Mg2Sn2As3P (space group C2); DFT-HSE06; computed band gap: 1.49 eV